Computed values

crystal	symmetry	case	functional	remark	result
SrO$_4$Cl$_2$	-	neutral strontium vacancy defect in a sheet, calculated in a cell of 28 atoms	DFT (LDA)	-	work function Φ 4.87 eV
Ga$_2$PtBa	No. 166	strontium on the barium site, substituted fraction x = 1/8	DFT (r2SCAN)	-	density of electronic states g(E) within roughly 0.4 eV on either side of the Fermi level 0.640 states/eV per atom
Nb$_2$HfSnS$_8$	No. 10	neutral niobium vacancy defect (site 1 of 2), calculated in a cell of 24 atoms	rev-vdW-DF2	doubtful: the cell, or its vacuum, may be too small for this result	density of electronic states g(E) within roughly 0.4 eV on either side of the Fermi level 0.453 states/eV per atom
Ga$_4$Pd$_3$Ba	No. 123	aluminum on the gallium site, substituted fraction x = 1/16	r²SCAN+SOC	doubtful: it includes the strain energy of another functional's geometry	substitution energy E$_{sub}$ -0.19 eV